Within SG4, SrAuH3 (space group R3m, No. 160) (remark: doubtful: the gap is so narrow that the bands may be inverted) is found to have an average electron effective mass of 0.26 m0.

Within rMS-RPBEl, In5As2Sb3 (space group R3m, No. 160) is found to have a mean density of states in a window of roughly ±0.2 eV centred on E_F of 0.040 states/eV per atom.

La3CuGa2 (space group P4/mmm, No. 123) was studied in DFT-PBEsol, where its mean atomic volume equals 25 Å³/atom.

Within DFT-r2SCAN, Cu2In (space group Cmcm, No. 63) is found to have a mean atomic volume of 15 Å³/atom.